Ti2InSi (space group P4/mmm) | PET-OMAD-S (machine-learned potential) (remark: without LO-TO splitting) | highest-frequency Γ mode without LO–TO splitting 376 1/cm
HgN4H8Cl2 (space group No. 12), in the unit cell of ZnN4H8Cl2 | HSE | calculated band gap 4.43 eV
C7H10O5 (space group No. 4), pressure: 2 GPa | r²SCAN+D3(BJ) | calculated band gap 4.85 eV
InAg2AsS4 (space group No. 42) | r²SCAN | atomic volume 23.3 Å³/atom
TiCu2Tl2Se4 (space group No. 12) | SevenNet-0 (machine-learned potential) (remark: without LO-TO splitting) | highest-frequency Γ mode without LO–TO splitting 195 1/cm
AgAlGeS4 (space group I-4), +1% uniaxial strain along [001] | r²SCAN | atomic volume 22.7 Å³/atom
Li5PO (space group No. 123) | OFR2 | atomic volume 10.9 Å³/atom
Al2AuCo2IrMn2 (space group No. 74) | r²SCAN | calculated band gap 0.00 eV
BaSrZrTaO6 (space group P4/nmm), +2.25% shear strain between [001] and [110] | PET-OMat-S (machine-learned potential) | strain energy 1.265 meV per atom | shear stress σ_s 1.256 GPa
ScY4P5 (space group No. 87) | r²SCAN | atomic volume 22.1 Å³/atom
tetragonal SiS2 (space group No. 122), pressure: 3 GPa | GGA-PBEsol | hole eff. mass (directional harmonic avg.) 0.918 m_0
Ga2Bi2S3Te3 (space group No. 160) | PET-MAD-S 1.6 (machine-learned potential) (remark: doubtful: it includes the strain energy of another functional's geometry) | E_f -0.33 eV/atom
Al2Rh3Mo (space group No. 123), +1.5% strain along the [001] axis, no transverse cell relaxation | MACE-MPA-0 (machine-learned potential) | strain energy 3.010 meV per atom | stress along the uniaxial loading direction (positive for tension) 4.544 GPa
InSb4Se7 (space group No. 164) | optPBE-vdW | calculated band gap 0.00 eV
InAsO4 (space group No. 14) | r²SCAN | density 6.510 g/cm³ | average nearest-neighbor distance 1.871 Å | cell parameter a 5.472 Å | unit cell dimension b 4.677 Å | c-axis length 5.370 Å | β angle of the conventional unit cell 109.6 deg
ZrIr6Al (space group P4/mmm), -1% uniaxial strain along [001] | HSE | atomic volume 14.6 Å³/atom
Ag2Si3 (space group P-3m1) | PET-OMAD-S (machine-learned potential) (remark: without LO-TO splitting) | highest-frequency Γ mode without LO–TO splitting 460 1/cm
Be4NaAs3 (space group No. 123) | BEEF-vdW | atomic volume 16.5 Å³/atom
AlInPAs (space group No. 25) | LDA | calculated direct band gap 0.866 eV
GaMn2VO6 (space group No. 146) | MVS | net spin moment 1.00 μ_B/atom
Cd2Be2Se3Te (space group No. 5) | GGA-PBEsol | bulk modulus B_0 60 GPa
Pt4S (space group P-421c), at 5 GPa | r²SCAN | atomic volume 15.0 Å³/atom
PtFeBaO6 (space group No. 163) | MACE-MPA-0 (machine-learned potential) | bulk modulus B_0 72 GPa
Mg2Ta2O7 (space group C2/m), -0.5% uniaxial strain along [100] | mBJ | optical absorption threshold at 10 per micron 5.827 eV | power reflection coefficient at 589 nm 7.850 % | optical constant n at 589 nm 1.778 | extinction coefficient at 589 nm 0.000 | optical constant n at 193 nm 2.196 | extinction coefficient at 193 nm 0.525